Relaxed structures from a DFT study of an adlayer of chd on Rh(100)

They can include metastable forms and reference structures, such as a clean host or a free molecule. Learned potentials proposed many of the starting structures, and made any amorphous part.

A slab (C30H40Rh125), relaxed in rev-vdW-DF2 with the first 75 atoms held:
195
Lattice="13.4753 0 0 0 13.4753 0 0 0 25" pbc="T T F"
Rh 0 0 6
Rh 2.695 0 6
Rh 5.39 0 6
Rh 8.085 0 6
Rh 10.78 0 6
Rh 0 2.695 6
Rh 2.695 2.695 6
Rh 5.39 2.695 6
Rh 8.085 2.695 6
Rh 10.78 2.695 6
Rh 0 5.39 6
Rh 2.695 5.39 6
Rh 5.39 5.39 6
Rh 8.085 5.39 6
Rh 10.78 5.39 6
Rh 0 8.085 6
Rh 2.695 8.085 6
Rh 5.39 8.085 6
Rh 8.085 8.085 6
Rh 10.78 8.085 6
Rh 0 10.78 6
Rh 2.695 10.78 6
Rh 5.39 10.78 6
Rh 8.085 10.78 6
Rh 10.78 10.78 6
Rh 1.348 1.348 7.906
Rh 4.043 1.348 7.906
Rh 6.738 1.348 7.906
Rh 9.433 1.348 7.906
Rh 12.128 1.348 7.906
Rh 1.348 4.043 7.906
Rh 4.043 4.043 7.906
Rh 6.738 4.043 7.906
Rh 9.433 4.043 7.906
Rh 12.128 4.043 7.906
Rh 1.348 6.738 7.906
Rh 4.043 6.738 7.906
Rh 6.738 6.738 7.906
Rh 9.433 6.738 7.906
Rh 12.128 6.738 7.906
Rh 1.348 9.433 7.906
Rh 4.043 9.433 7.906
Rh 6.738 9.433 7.906
Rh 9.433 9.433 7.906
Rh 12.128 9.433 7.906
Rh 1.348 12.128 7.906
Rh 4.043 12.128 7.906
Rh 6.738 12.128 7.906
Rh 9.433 12.128 7.906
Rh 12.128 12.128 7.906
Rh 0 0 9.811
Rh 2.695 0 9.811
Rh 5.39 0 9.811
Rh 8.085 0 9.811
Rh 10.78 0 9.811
Rh 0 2.695 9.811
Rh 2.695 2.695 9.811
Rh 5.39 2.695 9.811
Rh 8.085 2.695 9.811
Rh 10.78 2.695 9.811
Rh 0 5.39 9.811
Rh 2.695 5.39 9.811
Rh 5.39 5.39 9.811
Rh 8.085 5.39 9.811
Rh 10.78 5.39 9.811
Rh 0 8.085 9.811
Rh 2.695 8.085 9.811
Rh 5.39 8.085 9.811
Rh 8.085 8.085 9.811
Rh 10.78 8.085 9.811
Rh 0 10.78 9.811
Rh 2.695 10.78 9.811
Rh 5.39 10.78 9.811
Rh 8.085 10.78 9.811
Rh 10.78 10.78 9.811
Rh 4.032 1.343 11.733
Rh 9.442 1.344 11.73
Rh 12.139 1.343 11.738
Rh 6.735 1.358 11.707
Rh 1.357 4.039 11.73
Rh 4.054 4.037 11.737
Rh 9.423 4.038 11.733
Rh 12.125 4.053 11.708
Rh 1.338 6.733 11.733
Rh 4.04 6.748 11.708
Rh 6.747 6.734 11.73
Rh 9.445 6.733 11.737
Rh 1.359 9.427 11.737
Rh 6.728 9.428 11.733
Rh 9.43 9.443 11.708
Rh 12.137 9.429 11.73
Rh 1.345 12.138 11.708
Rh 4.051 12.124 11.73
Rh 6.749 12.123 11.737
Rh 12.117 12.123 11.733
Rh 1.338 1.346 11.762
Rh 6.729 4.041 11.762
Rh 12.119 6.737 11.761
Rh 4.033 9.431 11.762
Rh 9.423 12.127 11.761
Rh 5.434 0.023 13.57
Rh 8.079 0.044 13.593
Rh 10.779 0.008 13.551
Rh 2.694 2.703 13.551
Rh 5.358 2.663 13.633
Rh 8.089 2.684 13.594
Rh 10.825 2.719 13.571
Rh 13.47 2.74 13.595
Rh 0.004 5.38 13.594
Rh 2.74 5.413 13.57
Rh 5.385 5.434 13.593
Rh 8.085 5.398 13.551
Rh 10.748 5.359 13.632
Rh 0 8.093 13.551
Rh 2.663 8.053 13.634
Rh 5.394 8.074 13.593
Rh 8.13 8.109 13.571
Rh 10.776 8.13 13.594
Rh 8.052 10.749 13.633
Rh 0.044 10.803 13.569
Rh 2.69 10.824 13.594
Rh 5.389 10.788 13.551
Rh 10.783 10.77 13.594
Rh 13.443 13.443 13.633
Rh 2.698 13.464 13.595
C 6.062 0.658 15.525
C 11.455 3.358 15.527
C 3.373 6.048 15.526
C 8.761 8.749 15.525
C 0.672 11.437 15.526
C 7.518 0.829 15.557
C 5.275 1.91 15.64
C 12.911 3.529 15.558
C 10.666 4.608 15.64
C 4.829 6.22 15.556
C 2.585 7.299 15.642
C 10.216 8.924 15.558
C 7.969 9.998 15.641
C 2.128 11.608 15.557
C 13.359 12.688 15.639
C 8.069 2.187 15.657
C 13.46 4.888 15.657
C 5.378 7.579 15.655
C 10.762 10.284 15.659
C 2.677 12.967 15.657
H 4.211 1.719 15.824
H 9.602 4.415 15.823
H 1.521 7.107 15.826
H 6.906 9.804 15.824
H 12.294 12.496 15.82
H 1.935 1.525 15.879
H 9.129 2.163 15.931
H 7.324 4.22 15.872
H 1.045 4.868 15.931
H 12.717 6.922 15.874
H 6.439 7.557 15.928
H 4.632 9.612 15.874
H 11.822 10.266 15.933
H 10.005 12.314 15.861
H 3.737 12.945 15.931
H 8.101 0.034 16.043
H 0.02 2.735 16.045
H 5.413 5.426 16.044
H 10.802 8.131 16.043
H 2.712 10.813 16.044
H 11.092 2.46 16.058
H 3.01 5.149 16.056
H 8.401 7.85 16.058
H 0.309 10.538 16.056
H 5.698 13.236 16.057
C 1.899 0.562 16.429
C 7.292 3.259 16.426
C 12.682 5.96 16.426
C 4.601 8.65 16.427
C 9.98 11.356 16.423
C 0.447 0.162 16.687
C 5.841 2.858 16.689
C 11.229 5.561 16.684
C 3.151 8.247 16.69
C 8.532 10.947 16.689
H 13.272 1.041 16.808
H 5.19 3.736 16.814
H 10.579 6.441 16.801
H 2.499 9.125 16.816
H 7.877 11.822 16.817
H 2.418 0.746 17.39
H 7.812 3.449 17.385
H 13.201 6.147 17.386
H 5.123 8.838 17.385
H 10.5 11.557 17.38
H 5.796 2.31 17.653
H 11.18 5.02 17.652
H 3.107 7.7 17.655
H 8.492 10.397 17.654
H 0.399 13.093 17.653

A slab (C30H40Rh125), relaxed in rev-vdW-DF2 with the first 75 atoms held:
195
Lattice="13.4753 0 0 0 13.4753 0 0 0 25" pbc="T T F"
Rh 0 0 6
Rh 2.695 0 6
Rh 5.39 0 6
Rh 8.085 0 6
Rh 10.78 0 6
Rh 0 2.695 6
Rh 2.695 2.695 6
Rh 5.39 2.695 6
Rh 8.085 2.695 6
Rh 10.78 2.695 6
Rh 0 5.39 6
Rh 2.695 5.39 6
Rh 5.39 5.39 6
Rh 8.085 5.39 6
Rh 10.78 5.39 6
Rh 0 8.085 6
Rh 2.695 8.085 6
Rh 5.39 8.085 6
Rh 8.085 8.085 6
Rh 10.78 8.085 6
Rh 0 10.78 6
Rh 2.695 10.78 6
Rh 5.39 10.78 6
Rh 8.085 10.78 6
Rh 10.78 10.78 6
Rh 1.348 1.348 7.906
Rh 4.043 1.348 7.906
Rh 6.738 1.348 7.906
Rh 9.433 1.348 7.906
Rh 12.128 1.348 7.906
Rh 1.348 4.043 7.906
Rh 4.043 4.043 7.906
Rh 6.738 4.043 7.906
Rh 9.433 4.043 7.906
Rh 12.128 4.043 7.906
Rh 1.348 6.738 7.906
Rh 4.043 6.738 7.906
Rh 6.738 6.738 7.906
Rh 9.433 6.738 7.906
Rh 12.128 6.738 7.906
Rh 1.348 9.433 7.906
Rh 4.043 9.433 7.906
Rh 6.738 9.433 7.906
Rh 9.433 9.433 7.906
Rh 12.128 9.433 7.906
Rh 1.348 12.128 7.906
Rh 4.043 12.128 7.906
Rh 6.738 12.128 7.906
Rh 9.433 12.128 7.906
Rh 12.128 12.128 7.906
Rh 0 0 9.811
Rh 2.695 0 9.811
Rh 5.39 0 9.811
Rh 8.085 0 9.811
Rh 10.78 0 9.811
Rh 0 2.695 9.811
Rh 2.695 2.695 9.811
Rh 5.39 2.695 9.811
Rh 8.085 2.695 9.811
Rh 10.78 2.695 9.811
Rh 0 5.39 9.811
Rh 2.695 5.39 9.811
Rh 5.39 5.39 9.811
Rh 8.085 5.39 9.811
Rh 10.78 5.39 9.811
Rh 0 8.085 9.811
Rh 2.695 8.085 9.811
Rh 5.39 8.085 9.811
Rh 8.085 8.085 9.811
Rh 10.78 8.085 9.811
Rh 0 10.78 9.811
Rh 2.695 10.78 9.811
Rh 5.39 10.78 9.811
Rh 8.085 10.78 9.811
Rh 10.78 10.78 9.811
Rh 1.336 1.343 11.746
Rh 4.022 1.337 11.731
Rh 12.142 1.345 11.726
Rh 6.737 1.355 11.725
Rh 9.443 1.365 11.722
Rh 4.057 4.04 11.726
Rh 6.727 4.038 11.746
Rh 9.412 4.032 11.731
Rh 1.358 4.06 11.722
Rh 12.127 4.05 11.725
Rh 1.327 6.727 11.731
Rh 4.042 6.745 11.725
Rh 9.447 6.735 11.726
Rh 12.117 6.733 11.746
Rh 6.748 6.755 11.722
Rh 1.362 9.43 11.726
Rh 4.031 9.428 11.746
Rh 6.717 9.422 11.731
Rh 9.432 9.44 11.725
Rh 12.138 9.45 11.722
Rh 1.347 12.136 11.725
Rh 4.053 12.145 11.722
Rh 6.752 12.125 11.726
Rh 9.421 12.123 11.746
Rh 12.107 12.118 11.731
Rh 10.78 0.017 13.519
Rh 0.022 2.683 13.538
Rh 2.695 2.712 13.52
Rh 5.412 5.378 13.538
Rh 8.085 5.407 13.52
Rh -0.001 8.102 13.519
Rh 10.803 8.073 13.538
Rh 2.717 10.768 13.538
Rh 5.389 10.797 13.52
Rh 8.107 13.463 13.538
Rh 10.766 2.66 13.564
Rh 2.681 5.355 13.564
Rh 8.071 8.05 13.564
Rh 13.461 10.745 13.564
Rh 5.376 13.44 13.564
Rh 2.718 0.043 13.704
Rh 13.426 0.043 13.693
Rh 5.341 2.738 13.693
Rh 8.109 2.738 13.704
Rh 0.023 5.433 13.704
Rh 10.731 5.433 13.693
Rh 2.645 8.128 13.693
Rh 5.413 8.128 13.704
Rh 8.036 10.823 13.693
Rh 10.804 10.823 13.704
C 11.357 4.139 15.35
C 3.271 6.834 15.35
C 8.662 9.529 15.35
C 0.576 12.225 15.35
C 5.967 1.444 15.35
C 7.424 1.558 15.444
C 12.814 4.252 15.444
C 4.728 6.948 15.444
C 10.119 9.642 15.444
C 2.033 12.338 15.444
H 5.558 0.398 15.493
H 10.948 3.093 15.493
H 2.862 5.788 15.493
H 8.253 8.483 15.493
H 0.167 11.178 15.493
H 7.99 0.623 15.625
H 13.38 3.317 15.625
H 5.294 6.012 15.625
H 10.685 8.707 15.625
H 2.599 11.402 15.625
H 1.817 2.093 15.725
H 7.206 4.788 15.722
H 12.598 7.483 15.724
H 4.511 10.178 15.723
H 9.902 12.872 15.724
C 2.651 0.096 15.833
C 5.154 2.548 15.797
C 8.041 2.792 15.833
C 10.544 5.242 15.797
C 13.432 5.486 15.833
C 2.458 7.938 15.797
C 5.346 8.182 15.833
C 7.849 10.632 15.797
C 10.737 10.876 15.833
C 13.239 13.328 15.797
H 4.11 2.319 16.026
H 9.501 5.014 16.026
H 1.415 7.709 16.026
H 6.806 10.403 16.026
H 12.195 13.099 16.026
H 3.672 0.007 16.219
H 9.062 2.703 16.219
H 0.977 5.397 16.218
H 6.367 8.093 16.219
H 11.757 10.787 16.219
C 1.83 1.229 16.431
C 7.221 3.925 16.43
C 12.612 6.619 16.431
C 4.525 9.315 16.43
C 9.916 12.009 16.431
C 0.39 0.83 16.764
C 5.78 3.525 16.764
C 11.171 6.22 16.764
C 3.085 8.915 16.764
C 8.476 11.609 16.765
H 13.23 1.723 16.879
H 5.145 4.417 16.88
H 10.536 7.112 16.879
H 2.449 9.808 16.879
H 7.84 12.502 16.88
H 2.331 1.596 17.345
H 7.721 4.293 17.344
H 13.112 6.986 17.345
H 5.026 9.682 17.344
H 10.416 12.376 17.345
H 0.385 0.329 17.755
H 5.777 3.024 17.755
H 11.167 5.718 17.755
H 3.081 8.414 17.755
H 8.472 11.108 17.756

A slab (C30H40Rh125), relaxed in rev-vdW-DF2 with the first 75 atoms held:
195
Lattice="13.4753 0 0 0 13.4753 0 0 0 25" pbc="T T F"
Rh 0 0 6
Rh 2.695 0 6
Rh 5.39 0 6
Rh 8.085 0 6
Rh 10.78 0 6
Rh 0 2.695 6
Rh 2.695 2.695 6
Rh 5.39 2.695 6
Rh 8.085 2.695 6
Rh 10.78 2.695 6
Rh 0 5.39 6
Rh 2.695 5.39 6
Rh 5.39 5.39 6
Rh 8.085 5.39 6
Rh 10.78 5.39 6
Rh 0 8.085 6
Rh 2.695 8.085 6
Rh 5.39 8.085 6
Rh 8.085 8.085 6
Rh 10.78 8.085 6
Rh 0 10.78 6
Rh 2.695 10.78 6
Rh 5.39 10.78 6
Rh 8.085 10.78 6
Rh 10.78 10.78 6
Rh 1.348 1.348 7.906
Rh 4.043 1.348 7.906
Rh 6.738 1.348 7.906
Rh 9.433 1.348 7.906
Rh 12.128 1.348 7.906
Rh 1.348 4.043 7.906
Rh 4.043 4.043 7.906
Rh 6.738 4.043 7.906
Rh 9.433 4.043 7.906
Rh 12.128 4.043 7.906
Rh 1.348 6.738 7.906
Rh 4.043 6.738 7.906
Rh 6.738 6.738 7.906
Rh 9.433 6.738 7.906
Rh 12.128 6.738 7.906
Rh 1.348 9.433 7.906
Rh 4.043 9.433 7.906
Rh 6.738 9.433 7.906
Rh 9.433 9.433 7.906
Rh 12.128 9.433 7.906
Rh 1.348 12.128 7.906
Rh 4.043 12.128 7.906
Rh 6.738 12.128 7.906
Rh 9.433 12.128 7.906
Rh 12.128 12.128 7.906
Rh 0 0 9.811
Rh 2.695 0 9.811
Rh 5.39 0 9.811
Rh 8.085 0 9.811
Rh 10.78 0 9.811
Rh 0 2.695 9.811
Rh 2.695 2.695 9.811
Rh 5.39 2.695 9.811
Rh 8.085 2.695 9.811
Rh 10.78 2.695 9.811
Rh 0 5.39 9.811
Rh 2.695 5.39 9.811
Rh 5.39 5.39 9.811
Rh 8.085 5.39 9.811
Rh 10.78 5.39 9.811
Rh 0 8.085 9.811
Rh 2.695 8.085 9.811
Rh 5.39 8.085 9.811
Rh 8.085 8.085 9.811
Rh 10.78 8.085 9.811
Rh 0 10.78 9.811
Rh 2.695 10.78 9.811
Rh 5.39 10.78 9.811
Rh 8.085 10.78 9.811
Rh 10.78 10.78 9.811
Rh 4.035 1.34 11.73
Rh 9.442 1.346 11.729
Rh 12.137 1.348 11.736
Rh 6.737 1.353 11.706
Rh 1.36 4.05 11.717
Rh 4.05 4.047 11.715
Rh 6.73 4.049 11.741
Rh 9.426 4.042 11.727
Rh 12.125 4.059 11.708
Rh 1.34 6.743 11.73
Rh 4.042 6.746 11.73
Rh 6.743 6.742 11.733
Rh 9.444 6.74 11.739
Rh 1.372 9.419 11.744
Rh 6.711 9.413 11.746
Rh 9.426 9.444 11.707
Rh 12.139 9.432 11.727
Rh 1.349 12.137 11.708
Rh 4.054 12.125 11.735
Rh 6.747 12.122 11.74
Rh 12.117 12.127 11.729
Rh 1.334 1.349 11.753
Rh 12.118 6.743 11.764
Rh 4.035 9.418 11.768
Rh 9.422 12.132 11.76
Rh 2.695 2.704 13.531
Rh 8.084 5.398 13.542
Rh -0.001 8.098 13.547
Rh 5.392 10.787 13.549
Rh 2.698 0.005 13.588
Rh 5.432 0.03 13.581
Rh 10.778 0.012 13.55
Rh 8.076 0.051 13.601
Rh 5.358 2.683 13.608
Rh 8.092 2.692 13.585
Rh 10.825 2.726 13.572
Rh 13.469 2.746 13.591
Rh 2.682 5.331 13.559
Rh 0.007 5.388 13.592
Rh 5.427 5.35 13.565
Rh 10.744 5.365 13.632
Rh 8.124 8.119 13.578
Rh 10.775 8.136 13.595
Rh 0.043 10.814 13.568
Rh 2.687 10.826 13.588
Rh 8.061 10.76 13.624
Rh 10.79 10.772 13.587
Rh 13.439 13.455 13.624
Rh 2.645 8.112 13.738
Rh 5.412 8.106 13.695
C 3.278 6.698 15.3
H 2.858 5.646 15.449
C 4.741 6.777 15.374
C 6.034 0.744 15.528
C 11.463 3.381 15.522
C 8.753 8.798 15.524
C 0.659 11.488 15.514
C 2.112 11.674 15.539
C 7.492 0.892 15.554
C 5.261 2.005 15.626
C 12.918 3.56 15.552
C 10.669 4.627 15.642
H 5.29 5.818 15.565
C 10.213 8.94 15.554
C 7.996 10.067 15.645
C 13.34 12.733 15.635
C 8.063 2.24 15.652
C 13.463 4.921 15.659
C 10.789 10.289 15.65
C 2.659 13.03 15.654
H 4.194 1.829 15.812
H 9.607 4.429 15.829
C 2.492 7.777 15.845
C 5.387 7.978 15.82
H 6.928 9.909 15.824
H 10.069 12.336 15.847
H 12.278 12.537 15.819
H 1.897 1.581 15.855
H 9.122 2.204 15.931
H 7.386 4.296 15.851
H 1.046 4.898 15.947
H 12.699 6.948 15.861
H 4.542 9.97 15.858
H 11.85 10.246 15.921
H 3.717 13.009 15.938
H 8.065 0.088 16.039
H 0.032 2.768 16.035
H 10.78 8.136 16.044
H 2.702 10.882 16.01
H 11.105 2.48 16.053
H 1.448 7.54 16.078
H 8.374 7.906 16.058
H 0.309 10.588 16.054
H 5.658 13.333 16.07
H 6.411 7.843 16.176
C 1.872 0.625 16.416
C 7.302 3.335 16.402
C 12.678 5.991 16.423
C 10.036 11.381 16.415
C 4.593 9.074 16.515
C 5.826 3.001 16.628
C 0.425 0.211 16.681
H 5.209 3.914 16.656
C 11.23 5.579 16.688
C 8.584 11.001 16.691
H 13.242 1.083 16.807
H 10.573 6.452 16.814
H 7.948 11.888 16.828
C 3.178 8.627 16.891
H 2.553 9.485 17.18
H 2.391 0.825 17.374
H 7.804 3.505 17.374
H 13.195 6.191 17.381
H 5.136 9.392 17.422
H 10.568 11.579 17.365
H 5.718 2.529 17.628
H 0.386 13.139 17.647
H 11.192 5.031 17.653
H 8.542 10.448 17.654
H 3.244 7.994 17.801

A slab (C30H40Rh125), relaxed in rev-vdW-DF2 with the first 75 atoms held:
195
Lattice="13.4753 0 0 0 13.4753 0 0 0 25" pbc="T T F"
Rh 0 0 6
Rh 2.695 0 6
Rh 5.39 0 6
Rh 8.085 0 6
Rh 10.78 0 6
Rh 0 2.695 6
Rh 2.695 2.695 6
Rh 5.39 2.695 6
Rh 8.085 2.695 6
Rh 10.78 2.695 6
Rh 0 5.39 6
Rh 2.695 5.39 6
Rh 5.39 5.39 6
Rh 8.085 5.39 6
Rh 10.78 5.39 6
Rh 0 8.085 6
Rh 2.695 8.085 6
Rh 5.39 8.085 6
Rh 8.085 8.085 6
Rh 10.78 8.085 6
Rh 0 10.78 6
Rh 2.695 10.78 6
Rh 5.39 10.78 6
Rh 8.085 10.78 6
Rh 10.78 10.78 6
Rh 1.348 1.348 7.906
Rh 4.043 1.348 7.906
Rh 6.738 1.348 7.906
Rh 9.433 1.348 7.906
Rh 12.128 1.348 7.906
Rh 1.348 4.043 7.906
Rh 4.043 4.043 7.906
Rh 6.738 4.043 7.906
Rh 9.433 4.043 7.906
Rh 12.128 4.043 7.906
Rh 1.348 6.738 7.906
Rh 4.043 6.738 7.906
Rh 6.738 6.738 7.906
Rh 9.433 6.738 7.906
Rh 12.128 6.738 7.906
Rh 1.348 9.433 7.906
Rh 4.043 9.433 7.906
Rh 6.738 9.433 7.906
Rh 9.433 9.433 7.906
Rh 12.128 9.433 7.906
Rh 1.348 12.128 7.906
Rh 4.043 12.128 7.906
Rh 6.738 12.128 7.906
Rh 9.433 12.128 7.906
Rh 12.128 12.128 7.906
Rh 0 0 9.811
Rh 2.695 0 9.811
Rh 5.39 0 9.811
Rh 8.085 0 9.811
Rh 10.78 0 9.811
Rh 0 2.695 9.811
Rh 2.695 2.695 9.811
Rh 5.39 2.695 9.811
Rh 8.085 2.695 9.811
Rh 10.78 2.695 9.811
Rh 0 5.39 9.811
Rh 2.695 5.39 9.811
Rh 5.39 5.39 9.811
Rh 8.085 5.39 9.811
Rh 10.78 5.39 9.811
Rh 0 8.085 9.811
Rh 2.695 8.085 9.811
Rh 5.39 8.085 9.811
Rh 8.085 8.085 9.811
Rh 10.78 8.085 9.811
Rh 0 10.78 9.811
Rh 2.695 10.78 9.811
Rh 5.39 10.78 9.811
Rh 8.085 10.78 9.811
Rh 10.78 10.78 9.811
Rh 12.139 1.349 11.739
Rh 4.036 1.353 11.73
Rh 6.737 1.356 11.73
Rh 9.438 1.351 11.733
Rh 1.359 4.042 11.727
Rh 4.067 4.028 11.745
Rh 9.407 4.023 11.746
Rh 12.121 4.053 11.707
Rh 1.337 6.737 11.729
Rh 4.044 6.747 11.708
Rh 6.749 6.735 11.735
Rh 9.442 6.732 11.74
Rh 1.357 9.433 11.736
Rh 6.73 9.425 11.73
Rh 9.432 9.438 11.706
Rh 12.137 9.431 11.73
Rh 1.345 12.143 11.708
Rh 4.055 12.135 11.716
Rh 6.745 12.132 11.715
Rh 9.425 12.134 11.741
Rh 12.122 12.127 11.727
Rh 1.338 1.353 11.765
Rh 6.73 4.027 11.768
Rh 12.117 6.741 11.761
Rh 4.029 9.434 11.753
Rh 10.78 0.007 13.542
Rh 2.695 2.708 13.547
Rh 8.087 5.396 13.549
Rh 5.39 10.788 13.531
Rh 10.82 2.729 13.578
Rh 13.47 2.745 13.595
Rh 0.01 5.381 13.588
Rh 2.738 5.424 13.567
Rh 5.381 5.435 13.587
Rh 10.756 5.37 13.625
Rh 2.659 8.065 13.625
Rh 5.393 8.089 13.588
Rh 8.128 8.115 13.581
Rh 10.771 8.135 13.6
Rh 13.473 8.097 13.55
Rh 0.045 10.811 13.573
Rh 2.69 10.831 13.591
Rh 8.054 10.768 13.608
Rh 10.787 10.777 13.585
Rh 5.377 13.415 13.56
Rh 8.123 13.435 13.565
Rh 13.439 13.449 13.633
Rh 2.702 13.473 13.592
Rh 5.341 2.721 13.739
Rh 8.108 2.716 13.694
C 5.974 1.309 15.299
H 5.555 0.257 15.446
C 7.437 1.387 15.372
C 11.451 3.405 15.524
C 3.351 6.1 15.514
C 4.804 6.279 15.539
C 8.733 8.83 15.528
C 0.692 11.464 15.522
H 7.986 0.426 15.562
C 12.91 3.548 15.554
C 10.694 4.674 15.646
C 2.562 7.349 15.638
C 10.191 8.976 15.554
C 7.96 10.09 15.627
C 2.147 11.646 15.553
C 13.37 12.707 15.643
C 0.011 4.896 15.651
C 5.358 7.632 15.654
C 10.762 10.324 15.653
C 2.688 13.009 15.66
C 5.19 2.388 15.848
C 8.085 2.586 15.819
H 9.626 4.515 15.825
H 12.768 6.944 15.85
H 1.499 7.157 15.822
H 6.893 9.913 15.814
H 12.309 12.507 15.83
H 1.92 1.558 15.862
H 7.238 4.577 15.855
H 1.071 4.853 15.922
H 6.417 7.605 15.935
H 4.605 9.662 15.857
H 11.822 10.288 15.93
H 10.087 12.38 15.854
H 3.746 12.988 15.949
H 0.003 2.743 16.043
H 5.389 5.482 16.01
H 10.763 8.171 16.037
H 2.739 10.856 16.035
H 4.146 2.152 16.081
H 11.072 2.512 16.056
H 2.997 5.202 16.053
H 8.356 7.942 16.068
H 0.336 10.561 16.052
H 9.109 2.451 16.174
C 1.9 0.601 16.424
C 12.733 5.989 16.416
C 4.578 8.705 16.417
C 10.002 11.419 16.403
C 7.292 3.683 16.514
C 8.526 11.086 16.63
C 0.454 0.186 16.689
C 11.281 5.608 16.692
C 3.129 8.298 16.684
H 7.91 11.999 16.657
H 13.27 1.058 16.816
H 10.645 6.496 16.827
H 2.476 9.175 16.809
C 5.878 3.235 16.894
H 5.254 4.092 17.188
H 2.418 0.802 17.382
H 7.837 4.003 17.419
H 13.265 6.184 17.367
H 5.099 8.902 17.374
H 10.504 11.587 17.375
H 8.418 10.613 17.629
H 11.238 5.057 17.656
H 3.088 7.752 17.65
H 0.417 13.113 17.654
H 5.949 2.599 17.802
